Q: What does r2SCAN+rVV10 give for K3Sc2USe6 (No. 12)?
A: The net spin moment is 0.00 μB/atom.

Q: What does r2SCAN+U give for Ce2Br5F2 (No. 65)?
A: The site-resolved magnetic moment (Ce) is 0.55 Bohr magnetons.

Task: estimate the r2SCAN+rVV10 result for C6H8FeN4O3 (No. 2).
Answer: electron DOS mass m_de 13 mₑ, N_C (300 K) 1.1e+21 cm^-3, E_CB2 − E_CB1 0.06 eV, m_h* 8.9 mₑ, hole density-of-states effective mass 7.4 mₑ and valence band effective density of states N_v at 300 K 5.1e+20 cm^-3

Task: estimate the DFT-r2SCAN result for TbOsB2 (No. 62).
Answer: absorptive part of the interband relative permittivity at 3 eV 13 and absorptive part of the interband relative permittivity at 5 eV 10

Task: estimate the r2SCAN+rVV10 result for Ba2AgAs (R-3m).
Answer: volume 39.0 Å^3/atom

Task: estimate the DFT-r2SCAN result for Bi2Ta6O19 (No. 193).
Answer: mean net atomic charge of Bi from Bader analysis 2.28 e, mean net atomic charge of Ta from Bader analysis 3.08 e and mean net atomic charge of O from Bader analysis -1.21 e

Task: estimate the DFT-r2SCAN result for CeZrTaN3 (P21/m).
Answer: zirconium electric field gradient (V_zz) 4.24 ×10²¹ V/m², EFG asymmetry parameter η at the Zr site 0.24, Zr quadrupolar coupling constant C_Q (absolute value) 18.1 MHz, maximum zirconium nuclear quadrupole resonance (NQR) frequency 5.35 MHz, tantalum electric field gradient (V_zz) 8.01 ×10²¹ V/m² and EFG asymmetry parameter η at the Ta site 0.46

Q: What does r2SCAN+U give for Na6NiCl8 (No. 225)?
A: The m_e* is 10.00 mₑ.

Q: What does DFT-r2SCAN give for Sc3MgFe2 (No. 123)?
A: The net spin moment is 0.00 μB/atom.

Q: What does DFT-r2SCAN give for ZrTiCu2Sn4 (No. 99)?
A: The bulk modulus B is 100 GPa.

Task: estimate the DFT-HSE06 result for C22H20CoN6O10 (No. 2).
Answer: calculated bandgap 2.86 eV

Q: What does DFT-r2SCAN give for Sr2AgZn4Sn3 (No. 115)?
A: The electronic density of states at the Fermi level N(E_F) is 0.30 per eV per atom.